{"formula": "free-standing (0001) film of 5 cation layers cut from layered hexagonal (P63/mmc) ZnO", "case": "indices based on a 3.4 × 3.4 × 4.4 Å unit cell, bare surfaces", "xc": "HSE06 on r2SCAN+rVV10 geometries", "remark": "not checked against measurements; the k-mesh can miss a band edge", "average ionization potential of the two surfaces [eV]": 6.49, "E_vac − E_CBM averaged over both faces [eV]": 3.55, "theoretical bandgap energy (counting any surface states) [eV]": 2.94}
{"formula": "Dy-doped wurtzite GaN with Dy on 33.3% of cation sites", "case": "zero external stress, single Ga32Dy16N48 SQS cell, concerted ferroelectric switching via layered hexagonal geometry", "xc": "r²SCAN", "remark": "the same calculation in r2SCAN+rVV10 missed its lab check; real films switch at far lower fields", "E_c,int from the path's maximum slope, forward direction [MV/cm]": 23.5, "E_c,int from the path's maximum slope, backward direction [MV/cm]": 24.4}
{"formula": "NiCl2(10-14) slab with one more NiCl2 unit", "case": "reaction Ni* + 2 Cl* + 2 Hhfac(g) → Ni(hfac)2(g) + 2 HCl(g) at the added Ni atom (originally bonded to 4 Cl), periodic surface cell, 1.44 nm² in area", "xc": "r2SCAN+rVV10", "remark": "this method missed its lab check on which materials etch; a structure isn't fully relaxed; another spin state is close in energy", "net reaction energy per atom removed [eV]": 0.55}
{"formula": "CH3N(CH2)CH3_ad → CH3N(CH)CH3_ad + H_ad on δ-Ni2Si (100) (Ni-terminated, axes b < a < c)", "xc": "r2SCAN+rVV10//rev-vdW-DF2", "remark": "not checked against measurements", "surface reaction energy ΔE, each adsorbate in its own cell [eV]": 0.50}
{"formula": "β-gallium sesquioxide", "sg": "C2/m, No. 12", "case": "H-Fe pair (H_i–Fe_Ga), charge +1, spin 5/2, on the Ga site with 6 O at a mean 2.00 Å, about Cs symmetry, nucleus: O with 1 H at 1.05 Å, 2 Ga at 1.93 Å and 1 Fe at 2.16 Å, 2.16 Å from the atom with the most spin", "xc": "HSE", "net p-electron spin within the atom's projector augmented-wave sphere [electrons]": 0.037}
{"formula": "CH3⁺ + CF3 + 2e⁻ fragmentation channel of gas-phase CH3CF3 under electron impact", "case": "parent molecule: 1,1,1-trifluoroethane", "xc": "PBE0-D3(BJ)//ωB97X-D3(BJ)", "thermochemical threshold at 0 K [eV]": 14.21}
{"formula": "CH2NC(ads) on the mixed Sc–Si termination of ScSi(010) (unit cell edges c < a < b)", "xc": "optB88-vdW//rev-vdW-DF2", "remark": "the same calculation in rev-vdW-DF2 missed its lab check", "ΔE_f (vs. CH4(g), NH3(g), H2(g)) [eV]": 2.75}
{"formula": "amorphous SiO2 surface carrying 4.1 × 10¹⁴ OH/cm²", "case": "band of the N-C stretch of CH2 bonded to C and N (mixed with the N-C stretch of CH3 bonded to N; skeletal bend at Hf bonded to two N and two O; 2 modes per cell) at the reacting site after the step O-H* + O-Hf(NEtMe)3* → (O)2Hf(NEtMe)2* + HNEtMe (earlier: Hf(NEtMe)4 binds at O-H and loses NEtMe as HNEtMe), computational cell 1.5 nm² in area", "xc": "rev-vdW-DF2", "remark": "one small patch, and a learned potential made the glass; the product may have lower forms", "mean bond distance of the stretching bonds [Å]": 1.464}
{"formula": "hydrogen-terminated Si(001)-2×1 surface with SB steps in the rebonded configuration", "case": "reaction H* + H* → H2(g) (recombinative desorption) at two neighbouring rebonded atoms at a step's foot (Si-H and Ge-H), slab model with a 4.73 nm² lateral cell", "xc": "HSE06-D3(BJ)//r2SCAN+rVV10", "remark": "not checked against measurements", "reaction energy to the separated products [eV]": 2.04, "reaction energy to the adsorbed products, before desorption [eV]": 1.97, "ΔE_des of the gaseous product [eV]": 0.07}
{"formula": "O vacancy with 2 added F atoms near the amorphous HfO2/amorphous InGa3Zn2O8 interface", "case": "at a depth of 0.7 Å in amorphous InGa3Zn2O8 from interface 1", "xc": "HSE", "remark": "one site in one model", "net spin polarization N↑ − N↓ in charge state 0 [μB]": 0.00}
{"formula": "Mo(110) (clean surface)", "case": "reaction [C4H10N]* + MoCl5 → Cl* + [C4H10N]MoCl4 at a full inhibitor layer of butylamine (bound by BuNH2 → C4H10N* + ½ H2; 5.9 per nm²), 1.54 nm² supercell, gas pressure 10 Pa", "xc": "transition-state theory on optB88-vdW//r2SCAN+rVV10", "remark": "not checked against measurements; each molecule is taken to wait as the bound ion; from a constrained structure, not a true saddle; the adsorbed precursor is ionized, so this holds only at about one per cell; the top may be a constrained point on the way into the layer; with estimated vibrations", "Arrhenius E_a of the reaction from the adsorbed state at 400 °C [eV]": 2.73, "common logarithm of the forward reaction rate coefficient (per second, from the adsorbed state) at 400 °C": -8.1}
{"formula": "gas-phase dissociation SnF4(SMe2)⁻ → SnF3(SMe2)⁻ (as loosely held pieces) + F", "xc": "ωB97M-V//ωB97X-D3(BJ)", "remark": "not checked against measurements", "energy change on dissociation at 0 K [eV]": 2.75}
{"formula": "Sc,Cl-codoped monoclinic ZrO2 (P21/c) with Sc on 3.12% of cation sites and Cl on 1.56% of anion sites", "case": "σ = 0, single SQS configuration, Zr31ScO63Cl", "xc": "r2SCAN+rVV10", "mass density ρ [g/cm³]": 5.800, "effective polar vibrational mode frequency [cm^-1]": 343}
{"formula": "CSL Σ3 asymmetric tilt grain boundary (441)/(225), common axis [1-10], in fcc iridium", "xc": "r²SCAN", "r_max of interstitial sites (site centre to nearest nucleus) [Å]": 2.08}
{"formula": "L1_2 Al3Sc(111)/O/L1_2 Al3Sc(111) junction with 3.5 O atoms/nm²", "case": "stack order bottom → top, close-packed atomic rows parallel, both electrodes aligned", "xc": "PBEsol + Landauer transport", "remark": "the same calculation in r2SCAN missed its lab check on sharp joins of pure metals; an idealized interface", "Sharvin-corrected specific resistance [fΩ m²]": 1.17, "1 − T̄ (T̄ = mean electron transmission probability) [%]": 38.8, "ballistic Landauer conductance per unit area [×10¹⁵ S/m²]": 0.3315}
{"formula": "(2×1) Ge(100) with one fluorine atom chemisorbed on each atom of the surface dimers", "case": "etch step (*Ge)GeF3 + HF(g) → *GeH + GeF4(g) (HF breaking the last Ge-Ge back bond; once the site has reacted with 2 F2), simulation box with 1.28 nm² in-plane area", "xc": "RPBE//r2SCAN+rVV10", "remark": "not checked against measurements; may include the relief of strain in an etched pit", "relative energy of the separated products (separated reactants = 0) [eV]": -0.53}